{"formula": "Si(111) with one Cl on each top Si atom", "case": "etch step (*Si)SiCl3 + HCl(g) → *SiH + SiCl4(g) (HCl breaking the last Si-Si back bond; once the site has reacted with 2 HCl), cell area 1.15 nm²", "xc": "r²SCAN+rVV10", "remark": "includes the strain of a crowded layer", "length of the new Si-H bond in the product [Å]": 1.47}